Computed values

With LDA, we obtain for orthorhombic As2BIn3P2 (Cmm2, no. 35) (remark: doubtful: it includes the strain energy of another functional's geometry) a formation energy of -0.03 eV per atom.
With r2SCAN, we obtain for tetragonal AlMoNb2 (P4/mmm, no. 123) a formation energy of -0.20 eV per atom.
With r2SCAN, we obtain for tetragonal LiRbTe2Zn (I-4m2, no. 119) a formation energy of -1.02 eV per atom.
Calculations on tetragonal CdMnSi (P4/nmm, no. 129) with PBEsol yield a formation energy of -0.05 eV per atom.
With r2SCAN, we obtain for rhombohedral Lu6O12Ta (R-3, no. 148) (remark: doubtful: it includes the strain energy of another functional's geometry) a formation energy of -3.67 eV per atom.
Calculations on tetragonal Br4Cs2I2W (I4/mmm, no. 139) with WC (remark: doubtful: it includes the strain energy of another functional's geometry) yield a formation energy of -1.10 eV per atom.
Calculations on tetragonal AlHf5Zn4 (P4/mmm, no. 123) with PBEsol+SOC yield a formation energy of -0.22 eV per atom.
With mBEEF, we obtain for tetragonal La3N2Pb (I4/mmm, no. 139) a formation energy of -1.26 eV per atom.
Calculations on cubic GaIrRhZn (F-43m, no. 216) with RPA@r2SCAN (remark: doubtful: it includes the strain energy of another functional's geometry) yield a formation energy of -0.54 eV per atom.
With r2SCAN+rVV10, we obtain for tetragonal Ge4Mn2Sc (I4/mmm, no. 139) a formation energy of -0.18 eV per atom.
Calculations on trigonal AsIn6N5 (P31m, no. 157) with SevenNet-l3i5 (machine-learned potential) yield a formation energy of 0.10 eV per atom.
Calculations on Li2Sn3SiTe6 (C2/m) with PBEsol yield a formation energy of -0.37 eV per atom.
With LDA, we obtain for rhombohedral Mg3Se7Zn4 (R3m, no. 160) (remark: doubtful: it includes the strain energy of another functional's geometry) a formation energy of -0.87 eV per atom.
Calculations on Hg5S4Te (I-4) with PBEsol yield a formation energy of -0.16 eV per atom.
With HSE06, we obtain for PbZn4SSe4 (R3m) (remark: doubtful: it includes the strain energy of another functional's geometry) a formation energy of -0.53 eV per atom.
With rMS-RPBEl, we obtain for cubic Ca2FeHfO6 (Fm-3m, no. 225) a formation energy of -2.46 eV per atom.
With LDA, we obtain for monoclinic AgCa2LuTe4 (P2/m, no. 10) (remark: doubtful: it includes the strain energy of another functional's geometry) a formation energy of -1.15 eV per atom.
With MS0, we obtain for tetragonal Co7Ir (I4/mmm, no. 139) (remark: doubtful: it includes the strain energy of another functional's geometry) a formation energy of -0.15 eV per atom.
With r2SCAN, we obtain for hexagonal AsC2CdTa4 (P-6m2, no. 187) a formation energy of -0.52 eV per atom.
Calculations on tetragonal Cu3Pt5 (P4/mmm, no. 123) with GAM yield a formation energy of -0.09 eV per atom.
Calculations on rhombohedral BiInSe3 (R3m, no. 160) with rVV10 yield a formation energy of -0.42 eV per atom.
With PBEsol, we obtain for monoclinic InTeTl (C2/m, no. 12) a formation energy of -0.20 eV per atom.
Calculations on Cs2PoI6 (Fm-3m) with optB88-vdW (remark: doubtful: it includes the strain energy of another functional's geometry) yield a formation energy of -1.25 eV per atom.
With MACE-MPA-0 (machine-learned potential), we obtain for rhombohedral Mn4SiV3 (R-3m, no. 166) a formation energy of -0.43 eV per atom.
Calculations on orthorhombic O4ScW (Cmmm, no. 65) with HSE06 yield a formation energy of -2.67 eV per atom.
With r2SCAN, we obtain for orthorhombic Co5Cr2Mo (Cmmm, no. 65) a formation energy of 0.33 eV per atom.
With PBEsol, we obtain for triclinic As4In2MgSn (P1, no. 1) a formation energy of -0.23 eV per atom.
With LDA, we obtain for tetragonal PSbSe (P4/nmm, no. 129) a formation energy of 0.11 eV per atom.
With PBEsol, we obtain for Ag2ZnSnS4 (Aem2) a formation energy of -0.38 eV per atom.
With PET-MAD-S 1.6 (machine-learned potential), we obtain for hexagonal NaSbSr (P63/mmc, no. 194) a formation energy of -0.96 eV per atom.
With r2SCAN, we obtain for cubic AgCdCr4Se8 (F-43m, no. 216) a formation energy of -0.74 eV per atom.
With PBEsol, we obtain for Be2CdTe3 (I4/mmm) a formation energy of 0.07 eV per atom.